a Pca2_1 HfO$_2$ (011) slab in vacuum (8 cation layers) (bulk P along [001], H$_2$O surface density of 5 per 37 Å² on each of the two faces) was studied in one-shot HSE06 on r²SCAN+rVV10 orbitals and geometries (remark: the same calculation in r2SCAN+rVV10 missed its lab check; includes the effect of the field from its faces' net charge; the bare film is only metastable), where its average adsorption energy E$_{ads}$ per H$_2$O molecule, referenced to the clean slab (negative if favourable) equals -0.991 eV.
Within r²SCAN+rVV10, a T-phase (P42/nmc) ZrO$_2$ (110) film with 6 layers of metal ions and vacuum on both sides (indexing cell 3.6 Å × 3.6 Å × 5.2 Å, H$_2$O uptake of 1 per 26 Å² per side) (remark: this method missed its lab check; the bare film is only metastable; it may have no barrier to the lower form; only metastable) is found to have an average adsorption energy E$_{ads}$ per H$_2$O molecule, referenced to the clean slab (negative if favourable) of -1.982 eV.